Br6 Cs2 In1 Li1 [P4/mmm] | MACE-MPA-0 (machine-learned potential) | enthalpy of formation: -1.50 eV per atom